Calculated properties

Crystal, expt., Method, Cell length a [Å], Lattice parameter c [Å]
diaoyudaoite (sodium beta-alumina), "a = 5.59, c = 22.53 Å (beta alumina, nominal formula, Na-rich in practice)", vdW-DF-cx, 5.625, 22.684